PBEsol predicts that ordered Sn$_{0.75}$Ge$_{0.25}$O$_2$ (P2) has a shortest center-to-vertex distance in the O coordination polyhedron of 1.886 Å and a longest O–neighbour distance in the first coordination sphere of 2.158 Å.
LDA predicts that SnGe$_6$Pb (P3m1) (+0.75% biaxial strain parallel to (0001)) (remark: doubtful) has a ΔE vs. the undeformed cell of 1.080 meV per atom.
WC predicts that Pb2AsVO6 (Amm2) has a conduction-band effective mass of 2.09 m₀.
PBE predicts that CoMnC$_2$O$_6$ (R-3) (-2.25% biaxial strain parallel to (0001)) has a magnetization M of 0.20 μ_B/atom.